| compound | symmetry | case | theory | remark | result |
|---|---|---|---|---|---|
| Ba3Ti2S7 | I4/mmm | neutral barium-site vacancy (12-fold site), 24-atom supercell, referenced to the pure elements | WC | doubtful: it includes the strain energy of another functional's geometry | formation energy 7.32 eV |
| KNOF2 | Pnma | (100)-oriented surface, 3.4 Å slab | HSE06 | - | calculated band gap 5.52 eV |
| CsLiZrF6 | P312 | - | r2SCAN | - | calculated smallest direct gap 7.598 eV |
| Ca2AlGeAs | P-1 | - | r2SCANh | - | calculated widest gap near the Fermi level 0.538 eV; calculated gap between filled and empty levels 0.538 eV |
| HfPtGe | P-62m | (10-10)-oriented surface, 11.6 Å slab | PBEsol | - | work function 3.82 eV |
| CuRh2O4 | Fd-3m | selenium-for-oxygen substitution, substitution level 1/16 | HSE06 | doubtful: the cell isn't fully relaxed | substitution energy 2.31 eV |
| L12 CrPt3 | Pm-3m | (311) surface, 3.5 Å film | PBEsol | - | net magnetic moment 0.77 μB/atom |
| Ti4NbNi3Ge4 | Pm | neutral Ni-on-Ti antisite (next to 5 Ge), 24-atom cell, from the pure elements | PET-OMat-S (machine-learned potential) | - | formation energy 1.43 eV |
| HfTi3Al2 | P-3m1 | Zr substituting for Ti (14-fold site), 16.7% Zr | r2SCAN+SOC | - | density of states within about 0.4 eV of the Fermi level 0.899 states/eV per atom |
| NiSeO3 | Pnma | (100)-oriented surface, 5.8 Å slab | HSE06 | not the ground state | largest spin moment on one atom 1.738 μB |
| In4AlAs3Sb2 | Cm | - | PET-MAD-S 1.6 (machine-learned potential) | - | formation energy -0.33 eV/atom |
| HfZrS3Te | Pm | - | r2SCAN+D3(BJ) | - | formation energy -1.65 eV/atom |
| CaLa2ZrO6 | R-3 | - | MACE-MPA-0 (machine-learned potential) | - | volume 15.4 Å³/atom |
| K2HfH2F4 | Amm2 | - | PBEsol | - | static dielectric constant 7.8 |
| ZrNiBi | Cmcm | - | rVV10 | - | lowest optical phonon at the zone centre (negative if imaginary) 36.19 cm⁻¹ |
| Np4SO3 | Pm-3m | - | r2SCAN | - | net magnetic moment 2.16 μB/atom |
| Cs2ThBr5I | I4mm | neutral hydrogen interstitial, 36-atom supercell, referenced to the pure elements | PBEsol | - | formation energy 2.25 eV |
| SnGe2SeTe2 | Cm | - | PET-OMat-S (machine-learned potential) | - | formation energy -0.21 eV/atom |
| Ti2V2C3N | R-3m | (11-20)-oriented surface, 5.9 Å slab | HSE06 | - | density of states within about 0.2 eV of the Fermi level 0.379 states/eV per atom |
| Ta4Co3Ir3Al6 | Fmm2 | - | PBEsol+DMFT | - | largest lasting moment of a d shell in the paramagnet 0.471 μB; largest instantaneous moment of a d shell 1.516 μB; mass enhancement of the quasiparticles 1.268 |
| ordered Sc0.5In0.5N | P3m1 | (11-20)-oriented surface, 8.9 Å slab | r2SCAN+D3(BJ)-ATM | - | calculated smallest direct gap 1.326 eV |
| MgSc2Se | R-3m | (11-20) surface, 3.6 Å film | PBEsol | - | density of states within about 0.2 eV of the Fermi level 1.431 states/eV per atom |
| TaMoS2Se2 | P3m1 | neutral molybdenum self-interstitial, 36 atoms/cell | TM | doubtful: the cells may differ in a second way, such as a distortion that only some of them made, so their differences needn't come from the stated change | density of states within about 0.4 eV of the Fermi level 0.418 states/eV per atom |
| LaTa2N4 | Cmcm | - | PBEsol | - | density of states within about 0.4 eV of the Fermi level 0.174 states/eV per atom |